First-principles data

compound, space group, method, remark, formation enthalpy [eV atom⁻¹], experiment
Ni9ZnBi2, P4/mmm, HSE06, doubtful, 0.01, -
Gd8Hf2CuSb5, I422, PBE+U, -, -0.70, -
RbPbTe2, I4/mcm, MS1, doubtful: it includes the strain energy of another functional's geometry, -0.59, -
Sn2ZrS4Te2, P-3m1, LDA, doubtful: it includes the strain energy of another functional's geometry, -0.74, -
SnGe2SeTe2, Cm, r²SCAN, -, -0.15, -
Nb6Zn7, R-3m, optB88-vdW, doubtful: it includes the strain energy of another functional's geometry, -0.12, -
cubic Laves phase ZrZn2, -, r²SCAN, -, -0.32, formation enthalpy = -148 kJ/mol (298 K)
CoNiAlSi2, Pm, r²SCAN, -, -0.48, -